Simulation summary

magnesium cobalt oxide MgCoO2 (Pmn21, orthorhombic), (1 0 0) surface, 6.6 Å thick film | PET-OMat-S (machine-learned potential) (remark: not the ground state) | surface energy: 1.12 J/m²